First-principles data

Formula; Space group; System; Method; Result
CsTaO3; R-3, No. 148; temperature: 300; Boltzmann equation in the hybrid HSE06; "directionally averaged HSE06 κL at 300 K 1.9 W/m·K; min. principal κL (300 K, BTE, HSE06) 0.62 W/m·K; κL,max/κL,min at 300 K (HSE06, BTE) 4.08; average fractional linewidth Γ/ω at T = 300 K from the HSE06 phonon BTE 4.18 %; ratio of coherences' conductivity κC to total lattice thermal conductivity at 300 K (Boltzmann equation, HSE06) 13.85 %"
TlInF6; R-3; -; DFT-HSE06; "HSE06 electron DOS mass 0.53 m₀; electron complexity factor (HSE06) 1; me* (HSE06, lightest direction) 0.48 m₀; me* (HSE06, heaviest direction) 0.56 m₀; assured electron complexity factor (HSE06) 1; assured electron density-of-states effective mass (HSE06) 0.53 m₀"
Mg2Ti3C2O3; R-3m, No. 166; (0001) slab; DFT-r2SCAN; WF 4.58 eV
Li3Ti4Ni4In3Sn; R3m, No. 160; -; HSE06 with spin-orbit coupling; "offset of the lowest direct bandgap above the fundamental bandgap (HSE06 hybrid functional with spin–orbit interaction) 0.09 eV; decrease in the HSE06 bandgap on including SOC 0.00 eV"